Calculations on trigonal In<sub>2</sub>Au<sub>2</sub>MgBa (P-3m1, trigonal) with HSE06 yield a calculated band gap of 0.0 eV.
With LDA, we obtain for cubic CuNiMg<sub>2</sub> (Fm-3m, cubic) a cell volume per atom of 14 Å3/atom.